Simulation summary

[r2SCAN] Ga2ZnCuZr4 (space group R-3m): E_form = -0.4 eV per atom
[r2SCAN] Sn5S2SeTe2 (space group R-3m), at a pressure of 8 GPa: average volume per atom = 25 Å3/atom